DFT results

[DD-RSH-CAM] YAG (Al5O12Y3) [Ia-3d, cubic], titanium substitutional on aluminum (Ti_{Al}), 16a site, CN = 6 (O), d_avg = 1.92 Å: distance from the Ti atom to its nearest neighbour, O (charge +1) = 1.94 Å, displacement of the Ti atom from the lattice site (charge +1) = 0.00 Å, distance from the Ti atom to its nearest neighbour, O (charge 0) = 1.99 Å, displacement of the Ti atom from the lattice site (charge 0) = 0.00 Å, distance from the Ti atom to its nearest neighbour, O (charge -1) = 2.13 Å, displacement of the Ti atom from the lattice site (charge -1) = 0.00 Å
[r2SCAN+rVV10] pristine molybdenum (110) substrate, surface Mo atom (bonded to 10 Mo, and to Cl and Ti of the adsorbate; 0.1 Å above the adsorbate-free surface's top heavy atom; one of 3 alike) beside the adsorbed product of the step TiCl3* → TiCl2* + Cl* (earlier: TiCl4 dissociates at its bond to Cl), θ = 0.89 nm⁻² (remark: the product may have lower forms): shortest bond length Mo-Mo = 2.68 Å, longest bond length Mo-Mo = 3.18 Å, bond length Mo-Cl (to the adsorbate) = 2.60 Å, bond length Mo-Ti (to the adsorbate) = 2.74 Å
[r2SCAN molecular dynamics] α-cristobalite SiO2(101) with 4.9 OCH3 per nm², recoil ejection of O(CH3) from the surface, 7.224 eV center-of-mass recoil of O(CH3) along the outward normal, with its O atom 1.83 Å below the highest atom and 1 O-Si bond to the substrate, cell area 1.63 nm², T = 0 K, one trajectory: gain in potential energy (at 7.94 fs) = 1.68 eV, gain in potential energy (at 18.71 fs) = 3.69 eV, gain in potential energy (at 32.19 fs) = 5.06 eV, gain in potential energy (at 54.69 fs) = 5.99 eV, gain in potential energy (at 89.19 fs) = 6.12 eV, gain in potential energy (at 132.69 fs) = 5.76 eV
[HSE06 on r2SCAN geometries] low-density a-InGaZnO4 (ρ = 5.53 g/cm³), O atom (bonded to 1 In, 2 Ga and 1 Zn at 1.89 to 2.21 Å), defect-free quenched configuration #1 (remark: such values missed their lab check; a learned potential made the glass): quadrupole coupling C_Q of ¹⁷O = 2.29 MHz
[harmonic transition-state theory on r2SCAN+rVV10//rev-vdW-DF2] elementary step cyclo[C(CH)CHCHCHCH]* → cyclo[C(C)CHCHCHCH]* + H* on the Rh(211) surface (remark: the same calculation in rev-vdW-DF2 missed its lab check on barriers; the slab's lower magnetic state isn't used): log10 of the forward rate constant in s⁻¹ (200 °C) = 11.8, log10 of the forward rate constant in s⁻¹ (300 °C) = 12.0, log10 of the forward rate constant in s⁻¹ (400 °C) = 12.2, log10 of the backward rate constant in s⁻¹ (300 °C, per site at unit coverages) = 7.2
[r2SCAN+rVV10] Ge substituting for S in free-standing monolayer 2H-MoS2 (remark: not checked against measurements): formation energy when neutral (from diamond-structure Ge and α-S) = 3.45 eV
[optB88-vdW//rev-vdW-DF2] reaction Hacac* → acac* + H* on Al-terminated θ-CuAl2(001), Hacac: acetylacetone (enol), acac: acetylacetonate (remark: the same calculation in rev-vdW-DF2 missed its lab check): activation barrier from the adsorbed reactant = 0.26 eV, energy of the transition state relative to the gas-phase reactant = -1.91 eV
[r2SCAN+rVV10] rhombohedral Sb2Te3 [R-3m, rhombohedral], magnesium substitutional on antimony (Mg_{Sb}): distance from the Mg atom to its nearest neighbour, Te (charge -1) = 2.93 Å, displacement of the Mg atom from the lattice site (charge -1) = 0.07 Å
[ωB97M-V/SMD//B3LYP-D4 with no outer waters] formation of [Co(C6H5O3)(H2O)4]⁺ from [Co(H2O)6]²⁺ and C6H5O3⁻ with release of 2 H2O in aqueous solution, ligand, in any protonation state: maltolate (remark: this method missed its lab check; the method's mean absolute error on like measurements is 8.1 log units): log10 of the binding constant at 25 °C = 14.5, standard Gibbs energy of reaction at 25 °C = -82.6 kJ/mol
[r2SCAN with half a core hole] amorphous 5:1:6 indium-gallium-zinc oxide, O atom (neighbours Zn at 1.98 Å (which has 5 O), Zn at 1.99 Å (5 O), Zn at 2.00 Å (5 O), In at 2.12 Å (5 O)), quenched, defect-free, sample ID 4, 1 eV broadening applied, energy calibrant: measured ZnO peak (remark: not checked against measurements; a learned potential made the glass): peak cross-section of the O K-edge absorption (1st of 5 peaks) = 1.43 Mb, peak cross-section of the O K-edge absorption (2nd of 5 peaks) = 0.52 Mb, peak cross-section of the O K-edge absorption (3rd of 5 peaks) = 0.53 Mb, peak cross-section of the O K-edge absorption (4th of 5 peaks) = 0.56 Mb, peak cross-section of the O K-edge absorption (5th of 5 peaks) = 0.57 Mb
[RPBE on rescaled r2SCAN geometries] Al [Fm-3m], free-standing 0.66 nm diameter [110] nanowire, 6 atoms per repeat (remark: not checked against measurements): excess energy over the bulk crystal (0 K) = 0.575 eV/atom, excess energy per nominal surface area (0 K) = 0.92 J/m²
[ωB97M-V//r2SCAN+rVV10] a-HfF4, reaction Hf(CO)* + CO(g) → Hf(CO)2* at a top Hf atom (originally bonded to 6 F), 1.39 nm² supercell (remark: not checked against measurements; a state may be metastable; one site of one small amorphous model): reaction energy of the ligand's uptake = -0.05 eV
[r2SCAN+rVV10] CH4 on the fluorinated β-Ga2O3(010) surface carrying 2.9 terminal and 8.7 bridging F atoms per nm², non-dissociative adsorption, θ = 0.73 nm⁻² (remark: not checked against measurements; the surface is metastable, as it has a lower form): adsorption energy (negative if bound) = -0.28 eV
[transition-state theory on HSE06-D3(BJ)//r2SCAN+rVV10] hydroxylated monoclinic HfO2(-111), with 2.3 terminal OH and 2.3 bridging OH per nm², reaction O-H* + O-Hf(NEt2)3* → (O)2Hf(NEt2)2* + HNEt2 (later ligand exchange; following O-H* + Hf(NEt2)4 → O-Hf(NEt2)3* + HNEt2; the grafted Hf is bonded to two O of the surface), 1.31 nm² cell (remark: r2SCAN+rVV10 missed its lab check on barriers; a higher saddle may lie on the way; the products lie above the transition state): log10 of the rate constant of crossing the barrier in s⁻¹ (100 °C) = 4.0, log10 of the rate constant of crossing the barrier in s⁻¹ (200 °C) = 5.9, log10 of the rate constant of crossing the barrier in s⁻¹ (300 °C) = 7.1, log10 of the rate constant of crossing the barrier in s⁻¹ (400 °C) = 8.0
[ωB97M-V with measured sublimation enthalpies] reaction Ru(EtCp)(dmpd)(g) + 19 O2(g) → Ru(s) + 14 CO2(g) + 10 H2O(g), dmpd: 2,4-dimethylpentadienyl (remark: this method missed its lab check): reaction enthalpy at 298 K = -81.91 eV
[ωB97M-V/SMD//B3LYP-D4] H3PO4-mediated Si–N bond cleavage in the Si(NH2)2(OH)-NHSiH3 cluster model of SiN_x in water, 3 additional explicit water molecules, 1 M etchant, associative mechanism (remark: this method missed its lab check): Gibbs energy of the product complex relative to the separated reactants (25 °C) = -90.1 kJ/mol
[PBE0-D3(BJ)] gaseous SiH: dipole moment = 0.12 D, HOMO energy = -5.53 eV, theoretical HOMO-LUMO gap = 2.25 eV, zero-point energy = 12.1 kJ/mol, standard entropy at 298 K = 198 J/(mol K), harmonic wavenumber of the strongest infrared band = 2020 cm-1
[RPBE//rev-vdW-DF2] SiF3CH3* dissociation to CH3* + SiF3* on Si-terminated WSi2(112) (tetragonal phase): energy of the transition state relative to the gas-phase reactant = 1.85 eV
[HSE06] Si-I, vanadium interstitial defect, total spin moment of 4 μB in the +1 charge state and 5 μB in the 0 charge state (remark: the spin is unsure; this level is far from its measurements): mass-weighted displacement ΔQ between the charge states (+1/0) = 0.52 amu^½ Å, largest displacement of an atom between the charge states (+1/0) = 0.03 Å
[r2SCAN+rVV10] rs-Al0.67Sc0.33N with 4.17 cation% La, zero stress, one Al30Sc16La2N48 special quasirandom structure (SQS) (remark: this method missed its lab check): energy relative to the wurtzite phase = 218.4 meV per formula unit
[HSE06 on r2SCAN geometries] amorphous indium gallium oxide with an atomic In:Ga ratio of 2:1, In atom (neighbours O at 2.08, 2.12, 2.17, 2.21 and 2.42 Å; nearest metal In at 3.18 Å; 2.01 Å from the defect) at an O vacancy (charge +1; the missing O was bonded to 2 In and 1 Ga; nearest metals Ga at 1.9 Å, In at 2.0 Å, In at 2.7 Å, In at 3.3 Å and In at 3.5 Å) (remark: not checked against measurements; a learned potential made the glass; it may ionize in a larger cell; this method's Ga and In couplings were 30 to 70% too small in two measured radicals; the isotropic part lacks core polarization; this form is never the stable one in HSE06): isotropic ¹¹⁵In hyperfine coupling = 1082 MHz, principal ¹¹⁵In hyperfine value (smallest in size) = 1038 MHz, principal ¹¹⁵In hyperfine value (middle in size) = 1040 MHz, principal ¹¹⁵In hyperfine value (largest in size) = 1169 MHz
[RPBE//rev-vdW-DF2] SiF3N(CH3)2(a) → SiF2N(CH3)2(a) + F(a) on CoSi(100)-Co/Si: energy of the transition state relative to the gas-phase reactant = 1.13 eV
[PW6B95-D3(BJ)//ωB97X-D3(BJ)] gas-phase oxidative addition Rh(MeCp) + H2O → RhH(MeCp)(OH) (remark: the same calculation in ωB97M-V missed its lab check on activation energies): activation enthalpy at 298 K (from separated reactants, singlet path) = 26.1 kJ/mol
[HSE06 ΔSCF on r2SCAN+rVV10 geometries] gaseous dicarbonyl(cyclopentadienyl)(ethyl)ruthenium (RuCpEt(CO)2), Ru atom (bonded to 8 C), one molecule in free space (remark: its lab check passed, but lacked some of these elements; less sure for a transition metal in a compound): core-level Ru 3d5/2 binding-energy shift (relative to Ru bonded to 10 C in gaseous RuCp2) = 1.43 eV
[RPBE] single F adatom on the Cu(110) surface (remark: not checked against measurements): adsorption energy from the free atom (negative if bound) = -3.933 eV
[RPBE//rev-vdW-DF2] RuH2(PF3) adsorbed on aluminum-terminated RuAl(100) after deposition of 7.4 at./nm² of aluminum, supercell area of 1.07 nm² (remark: the same calculation in rev-vdW-DF2 missed its lab check on clean surfaces): formation energy (against Ru(s), HF(g), PH3(g) and H2(g)) = -3.44 eV, change in adsorption energy from the clean surface (positive if weaker) = -0.61 eV
[r2SCAN with HSE06 band edges] zinc-blende CSi, silver substitutional on silicon (Ag_{Si}), μ_i = μ_i(pure element) for every species (remark: not converged with the cell's size; not checked against measurements): formation energy with Fermi level in mid gap = 6.74 eV, most stable charge with Fermi level in mid gap = 0.00 e
[ωB97X-D3(BJ)] gaseous In(C5Me5)Me2, name: dimethyl(pentamethylcyclopentadienyl)indium: zero-point energy = 7.996 eV
[RPBE//rev-vdW-DF2] opening of the adsorbed cyclo[CCCHCHCH] ring into CHCHCHCC* on Si-terminated CoSi2(111): activation barrier from the adsorbed reactant = 1.55 eV
[PBEsol] Nb atom adsorbed on Si-terminated C40-NbSi2(10-11), bulk-truncated surface (remark: not checked against measurements; its lowest form is Nb on Si's site plus Si adatom; may depend on the cell's size; uses lower magnetic states in which it wasn't relaxed; another, rearranged cut of this plane is lower; this ideal face wouldn't be stable in equilibrium): effective formation energy (against the bulk, stoichiometric crystal at 300 °C) = 0.68 eV
[ωB97M-V/C-PCM//B3LYP-D4 with no outer waters and a literature proton hydration energy] the aqueous half-reaction [Au(H2O)4]³⁺ + 2 e⁻ ⇌ [Au(H2O)2]⁺ + 2 H2O (remark: the same calculation in ωB97M-V/SMD missed its lab check): standard reduction potential vs SHE = 3.08 V
[transition-state theory on rev-vdW-DF2//r2SCAN+rVV10] amorphous Ta2O5 with 4.7 OH per nm², reaction RuCp2 → Ru(C5H5)* + C5H5* (RuCp2 = bis(cyclopentadienyl)ruthenium), 1.27 nm² cell, gas at 10 Pa (remark: this method missed its lab check on sticking probabilities; one patch of a glass that a learned potential made; the product can fall back, so it assumes a further step that takes 1 s; the saddle may be that of another motion; the slab has a lower form; with estimated vibrations): log10 of the net rate per site in s⁻¹, ignoring competing reactions (150 °C) = -27.9, log10 of the net rate per site in s⁻¹, ignoring competing reactions (250 °C) = -25.2, log10 of the net rate per site in s⁻¹, ignoring competing reactions (350 °C) = -23.4, log10 of the net rate per site in s⁻¹, ignoring competing reactions (450 °C) = -22.0